compound, symmetry, method, result
orthorhombic Na₈Bi₂Te, "Immm, orthorhombic", r²SCAN+rVV10, formation energy from the elements -0.64 eV/atom
Zr8Te2S, C2/m, r2SCAN, Re(ε) at 633 nm 1.8; imaginary part of the relative permittivity at 633 nm 21
tetragonal YSc₉Zr₂, "P4/mmm, tetragonal", r2SCAN, density of states at the Fermi level 0.85 per eV per atom
hexagonal WRu₃, "P6̄m2, hexagonal", r2SCAN, maximum ρλ over the transport axes 6.46 ×10⁻¹⁶ Ω m²
triclinic Ba(PF₆)F, "P1̄, triclinic", r2SCAN, elastic stiffness constant C11 73.0 GPa; elastic stiffness constant C12 17.4 GPa; elastic stiffness constant C13 12.2 GPa; elastic stiffness constant C22 60.1 GPa; elastic stiffness constant C23 24.6 GPa; elastic stiffness constant C33 46.6 GPa
orthorhombic TbIrGe, "Pnma, orthorhombic", r2SCAN, NN Ir–Ge separation 2.54 Å; NN Tb–Ge separation 2.98 Å
tetragonal Ta₂NbB₂, "P4/mbm, tetragonal", r2SCAN, "CIELAB lightness L* 77; a* coordinate in CIELAB color space 2; CIE b* 1; CIE 1976 a,b chroma 2"
trigonal YMgPt₂Ga₂, "P3̄m1, trigonal", r2SCAN, 400–700 nm absorption cross section per volume of a sphere in water in the small-particle limit 26 μm²/μm³; 700–1350 nm absorption cross section per volume of a sphere in water in the small-particle limit 5.5 μm²/μm³
cubic MoCr₂, "Fd3̄m, cubic", r2SCAN, incompressibility 273 GPa
cubic CdCo₂Se₄, "Fd3̄m, cubic", HSE06, theoretical direct gap Eg^dir 1.73 eV; bandgap calculated with spin–orbit coupling (SOC) 0.86 eV; theoretical smallest direct gap including spin–orbit coupling (SOC) 1.58 eV
MgRuB, Fddd, r2SCAN, incompressibility 169 GPa
rhombohedral Ca₃Pd₈Au, "R3m, rhombohedral", r2SCAN, ħω_p 3.68 eV; rms band velocity at the Fermi level 3.98 ×10⁵ m/s; ρ0λ product 15.3 ×10⁻¹⁶ Ω m²; lowest plasma frequency ωp 3.33 eV; maximum plasma frequency 3.84 eV; figure of merit ρλ along the optimal transport axis 14.4 ×10⁻¹⁶ Ω m²
tetragonal Ag₅Au, "P4/mmm, tetragonal", r2SCAN, density of states at the Fermi level 0.26 per eV per atom
orthorhombic Cr₅Pt₃, "Cmmm, orthorhombic", r2SCAN, Cr 3d PDOS per atom integrated over occupied states 4.9; normalized first moment of the occupied Cr 3d projected density of states about EF -1.97 eV; Pt 5d PDOS per atom integrated over occupied states 8.9; normalized first moment of the occupied Pt 5d projected density of states about EF -3.81 eV
orthorhombic SrIrGa₂, "Cmcm, orthorhombic", r2SCAN, Im ε_inter at ħω = 0.5 eV 39; Im ε_inter at ħω = 0.75 eV 29; Im ε_inter at ħω = 1 eV 30; Im ε_inter at ħω = 1.25 eV 23; Im ε_inter at ħω = 1.5 eV 20; Im ε_inter at ħω = 2 eV 14
trigonal Y₃Bi₂Se, "P3̄m1, trigonal", r²SCAN+rVV10, incompressibility 67 GPa
In2CrWO8, Cmmm, r²SCAN+U, NN Cr–O separation 1.83 Å; NN W–O separation 1.90 Å; NN In–O separation 2.11 Å
triclinic TlAsClF₃, "P1̄, triclinic", r²SCAN shifted to the HSE06 gap, n(0) 1.80; ε_inf 3.22; real part of the complex refractive index at 589 nm 1.84; Δn(λ → ∞) 0.095; optical birefringence at 589 nm 0.109; V-number 27
ScAl3N4, Cm, r2SCAN, "pressure coefficient of the band gap dE_g/dP 28.5 meV/GPa; theoretical bandgap volume deformation potential αV -5.29 eV; theoretical direct band gap deformation potential ∂Eg,dir/∂ln V -6.04 eV; bulk modulus (K) 186 GPa"
orthorhombic YMo₂SiC, "Cmcm, orthorhombic", r2SCAN, normalized first moment of the occupied C 2p projected density of states about EF -3.39 eV
tetragonal Ba₃ZrS₅, "I4/mcm, tetragonal", r²SCAN+rVV10, average volume per atom 28.5 A^3/atom
K3ScCr2Se6, C2/m, r2SCAN, average QTAIM atomic volume of K 20.9 Å3; average QTAIM atomic volume of Sc 10.8 Å3; average QTAIM atomic volume of Cr 11.2 Å3; average QTAIM atomic volume of Se 32.8 Å3
ScNi2Cu3, P6/mmm, r2SCAN, density of states at the Fermi level 0.45 per eV per atom
NdSmO2(O2), Cm, r2SCAN, formation energy from the elements -3.11 eV/atom